## NiPtS2 (P2/m)
r2SCAN+rVV10 results
formation energy: -0.49 eV per atom

## tetragonal Sn2Co2BaN (I4/mmm)
r2SCAN results
formation energy: -0.35 eV per atom

## tetragonal FeV2B2 (P4/mbm)
r2SCAN results
formation energy: -0.68 eV per atom

## Au2Ga2SiO4 (P-3m1)
r2SCAN results
formation energy: -1.49 eV per atom

## Sn2VO6 (P21/c)
r2SCAN+U+rVV10 results
formation energy: -2.13 eV per atom

## orthorhombic Pd2CuF6 (Pbca)
r2SCAN results
formation energy: -1.54 eV per atom

## orthorhombic MoV2O4 (Imma)
r2SCAN+U results
formation energy: -2.16 eV per atom

## triclinic WNiCu2O5 (P-1)
r2SCAN+U results
formation energy: -1.41 eV per atom

## orthorhombic La2NI3 (Cmme)
vdW-DF-cx results
formation energy: -1.62 eV per atom

## orthorhombic WZrZnO6 (Pbcn)
r2SCANh results
formation energy: -2.64 eV per atom

## monoclinic AuRh5C4 (P21/c)
r2SCAN results
formation energy: 0.09 eV per atom

## orthorhombic NiTaAs (Pnma)
r2SCAN results
formation energy: -0.45 eV per atom

## rhombohedral TiO4C (R-3m)
r2SCAN+rVV10 results
formation energy: -2.21 eV per atom

## rhombohedral InRuCa2 (R3m)
r2SCAN results
formation energy: -0.28 eV per atom

## triclinic BaFe2O3(OH)2·9H2O (P-1)
r2SCAN+rVV10 results
formation energy: -1.26 eV per atom

## monoclinic Ti3C (Cm)
r2SCAN results
formation energy: -0.55 eV per atom

## monoclinic IrLa2CaO6 (P21/c)
r2SCAN results
formation energy: -2.80 eV per atom

## Zn3Be2O5 (C2)
r2SCAN results
formation energy: -2.12 eV per atom

## Sn2BiF (P1)
r2SCAN+rVV10 results
formation energy: -0.90 eV per atom

## cubic GaFe4LiO8 (F-43m)
r2SCAN+U results
formation energy: -1.82 eV per atom

## hexagonal ZrSc3N4 (P63/mmc)
r2SCAN results
formation energy: -2.11 eV per atom

## monoclinic Mg2BiSe3F (C2/m)
r2SCAN+rVV10 results
formation energy: -1.53 eV per atom

## InVTe3 (C2/c)
r2SCAN+rVV10 results
formation energy: -0.37 eV per atom

## ZnScNb2N5 (P3m1), no spin
r2SCAN results
formation energy: -1.03 eV per atom